Gallium substituting for silicon (site 2 of 7) in ordered Ge0.3Si0.7 (Cm) (substitution level 1/21) was studied in GGA-PBE (remark: doubtful: it includes the strain energy of another functional's geometry), where its substitution energy equals 0.31 eV.
Within MACE-MPA-0+D3(BJ) (machine-learned potential), phosphorus substituting for sulfur (site 3 of 5) in Hf3 S5 Se3 Zr1 (Pm) (substitution level 1/10) is found to have a substitution energy of 2.27 eV.
Oxygen substituting for nitrogen (site 1 of 5) in In2 N5 Sc2 Y1 (Imm2) (substitution level 1/15) was studied in LDA, where its substitution energy equals -2.58 eV.
Within PBE+D3(BJ), germanium substituting for indium (site 1 of 5) in Ga1 In5 P6 (Pm) (substitution level 1/10) (remark: doubtful: it includes the strain energy of another functional's geometry) is found to have a substitution energy of 0.97 eV.